Ag2MnF6 in P-3m1 | DFT (PBE) | magnetic moment: 0.0 μB/atom